Simulation summary

According to r2SCAN+rVV10, Sb substituting for V in Y2VO5 (C2/c) (1 in 4) has a net spin moment of the cell of 2 μB and a largest spin moment on one atom of 0.770 μB.
At the r2SCAN+D3(BJ)-ATM level, Br substituting for Te in MgTe (F-43m) (1 in 27) (remark: doubtful) shows a net spin moment of the cell of 0.000 μB and a largest spin moment on one atom of 0.000 μB.
At the r2SCAN level, a Cd<sub>Ga</sub> center in GaAl<sub>3</sub>N<sub>3</sub>P (Pm) (1 out of 4) (remark: doubtful) shows a net spin moment of the cell of 0.250 μB and a largest spin moment on one atom of 0.039 μB.
According to PBEsol, a Fe<sub>Ni</sub> center in SrNi<sub>2</sub>F<sub>6</sub> (P-31m) (1 out of 6) has a net spin moment of the cell of 14 μB and a largest spin moment on one atom of 3.651 μB.
At the r2SCAN level, Pb substituting for P in a sheet of LiAlP2S6 (1 in 8) shows a net spin moment of the cell of 1 μB and a largest spin moment on one atom of 0.135 μB.
At the BEEF-vdW level, Mo substituting for Ta in MgTa2Pd9 (P4/mmm) (1 in 8) (remark: doubtful) shows a net spin moment of the cell of 2.215 μB.
At the r2SCAN+D3(BJ)-ATM level, Au substituting for Cd (site 1 of 2) in Cd2HgSe3 (R3) (1 in 8) (remark: doubtful) shows a net spin moment of the cell of 0.481 μB and a largest spin moment on one atom of 0.104 μB.
At the HLE16 level, In substituting for Ni in BaNi2As2O8 (R-3) (1 in 8) shows a net spin moment of the cell of 13 μB and a largest spin moment on one atom of 1.501 μB.
At the PBEsol+SOC level, Se substituting for Cl (1-fold site) in H4Pb2CuO4Cl2 (P4mm) (1 in 4) shows a net spin moment of the cell of 2.966 μB, a largest spin moment on one atom of 0.713 μB and a largest orbital moment on one atom, in size of 0.113 μB.
According to rVV10, a V<sub>S</sub><sup>×</sup> center (site 3 of 7) in ordered Hf<sub>0.75</sub>Zr<sub>0.25</sub>S<sub>1.75</sub>Se<sub>0.25</sub> (P3m1) (36-site supercell) (remark: doubtful: the moment doesn't fit the electron count, so bands are partly filled on this k-mesh) has a net spin moment of the cell of 1.557 μB and a largest spin moment on one atom of 0.245 μB.
According to r2SCAN, a V<sub>Cl</sub><sup>×</sup> center (next to 1 Yb) in Cs<sub>2</sub>YbCl<sub>4</sub> (I4/mmm) (35-site supercell) (remark: 4f levels left out; 4f moments left out) has a net spin moment of the cell of 1 μB and a largest spin moment on one atom of 0.099 μB.
According to BLYP, a Na<sub>Ta</sub> center in M'-type YTaO<sub>4</sub> (12.5% Na-doped) has a net spin moment of the cell of 4 μB and a largest spin moment on one atom of 0.642 μB.
According to AM05, a V<sub>O</sub><sup>×</sup> center (5-fold site) in LiBa<sub>4</sub>Ta<sub>3</sub>O<sub>12</sub> (Im-3m) (40-site supercell) (remark: doubtful: the moment doesn't fit the electron count, so bands are partly filled on this k-mesh) has a net spin moment of the cell of 1.483 μB and a largest spin moment on one atom of 0.266 μB.
At the r2SCAN+D4 level, a P<sub>O</sub> center (site 1 of 3) in Sr<sub>2</sub>ZnO<sub>3</sub> (Pnma) (1 out of 24) shows a net spin moment of the cell of 1 μB and a largest spin moment on one atom of 0.384 μB.
According to mTASK, a Sn<sub>N</sub> center in AgNCO (P2<sub>1</sub>/m) (1 out of 8) has a net spin moment of the cell of 1 μB and a largest spin moment on one atom of 0.307 μB.
According to OFR2, a Cu<sub>i</sub><sup>×</sup> center in MoZnInF<sub>6</sub> (P312) (27-site supercell) has a net spin moment of the cell of 10 μB and a largest spin moment on one atom of 2.550 μB.